First-principles data

| formula | symmetry | system | functional | result |
|---|---|---|---|---|
| NiCu3Zn2 | Pmmm | spin-orbit: if heavy | r2SCAN | line resistivity at 8 nm linewidth and 300 K (square cross-section, r2SCAN with any spin-orbit coupling correction) 12.6 μΩ cm |
| Br1 In1 O3 Se1 | #62 | - | r2SCAN | B0 38 GPa |
| C18 F4 Y1 | #189 | - | a learned potential, on a structure that the potential relaxed and DFT didn't | equilibrium volume V0 from ML force field relaxation only (no DFT relaxation) 10.42 Å³/atom; MLIP formation energy (MLIP-relaxed structure, no DFT relaxation) -0.747 eV atom⁻¹; MLIP energy above competing phases (MLIP-relaxed structure, no DFT relaxation) 143 meV/atom |
| Ga5 P3 Se3 (010) | #26 | - | r²SCAN+rVV10 | ionization potential 5.67 eV |
| Be3 Mg1 Se4 | #121 | - | r²SCAN+rVV10 | volume 19.1 Å³/atom |
| Ag1 Bi1 O2 | #29 | - | HSE06 | calculated energy gap 2.03 eV |
| B1 C1 Mo1 Sc1 (131) | #63 | - | PBEsol | electron work function 3.77 eV |
| Bi1 Cs2 Rb1 Te3 (101) | #62 | - | r²SCAN+rVV10 | surface energy per unit area 0.19 J m⁻² |